Computed values

Formula; Space group; Method; mh* (Fröhlich model) [m_e]; Fröhlich effective mass for electrons [m_e]
S3 Sr2 Zn1; Pnma; r2SCAN; 1.2; 0.50
sodalite-type Cd4Al6O12Te; -; r2SCAN; 15; 0.35
Sr2BN2F; Pnma; r2SCAN; 1.4; 0.46
α-rhombohedral boron; -; r2SCAN; 0.34; 0.71
hawleyite (cadmium(II) sulfide); -; r2SCAN; 0.80; 0.15
Ag2 Cd1 S3 Si1 Te1; Cm; r2SCAN; 0.93; 0.19
ordered Hg0.25Cd0.75Te; P-43m; r2SCAN; 0.49; 0.062
zinc blende boron phosphide; F-43m; r2SCAN; 0.41; 0.36
beta-aluminium titanate; -; r2SCAN; 1.2; 3.0
zirconium molybdate (ZrMo2O8); C2/m; r2SCAN; 2.6; 1.2
dolomite calcium magnesium carbonate; R-3; r2SCAN; 9.4; 1.9